DFT results

GGA-PBE gives Rh₂Ag₃LiO₆ (C2/m, monoclinic) ([001] axis strained uniaxially by +1.5%) (remark: doubtful: the smearing may have much effect on the result) a magnetic moment per atom of 0.16 Bohr magnetons per atom.

r2SCAN+rVV10 gives Cr₂SbTe (P6̄m2, hexagonal) (-1.2% equibiaxial strain in (0001)) a magnetic moment per atom of 1.75 Bohr magnetons per atom.

GGA-PBEsol gives CoY₂SrO₅ (Immm, orthorhombic) (-2.4% equibiaxial strain in (001)) (remark: doubtful: the k-mesh, or the interpolation on it, may be too coarse) a magnetic moment per atom of 0.24 Bohr magnetons per atom.

LDA predicts that CrRhK₆F₁₂ (R3̄m, rhombohedral) has a magnetic moment per atom of 0.15 Bohr magnetons per atom.

r²SCAN gives Ni₇MnO₁₂ (Im3̄, cubic) a magnetic moment per atom of 0.55 Bohr magnetons per atom.

vdW-DF2 gives PtTiTe₄ (P2/m, monoclinic) a magnetic moment per atom of 0.04 Bohr magnetons per atom.

TPSS predicts that Na2Mn2AsSb (P4mm) has a magnetic moment per atom of 0.00 Bohr magnetons per atom.

HSE predicts that MnGeS₂ (C2/m, monoclinic) has a magnetic moment per atom of 0.00 Bohr magnetons per atom.